Calculations on an As vacancy in the interface region of Al$_2$O$_3$ on As-terminated In$_{0.5}$Ga$_{0.5}$As(001) (9.7 Å into the In0.5Ga0.5As from interface 1, the upper As-terminated (001) face of In0.5Ga0.5As against Al2O3, at a site bonded to 2 Ga + 2 In) with DFT-HSE06 (remark: one site in one model; one charge is only metastable; not converged with the cell's size; this method missed its lab check) yield a (+1/-1) charge transition level above the VBM of In$_{0.5}$Ga$_{0.5}$As of 0.71 eV, a distance below the In$_{0.5}$Ga$_{0.5}$As CBM of the Fermi level at which charge states +1 and -1 have equal formation energy of -0.19 eV, a thermodynamic charge-state transition energy (+1/-1) measured from the valence band top of amorphous Al$_2$O$_3$ of 4.77 eV, a separation between the amorphous Al$_2$O$_3$ conduction-band edge and the +1/-1 trap level, E$_C$ − E$_t$ of 0.67 eV, a (0/-1) charge transition level above the VBM of In$_{0.5}$Ga$_{0.5}$As of 0.66 eV and a distance below the In$_{0.5}$Ga$_{0.5}$As CBM of the Fermi level at which charge states 0 and -1 have equal formation energy of -0.14 eV.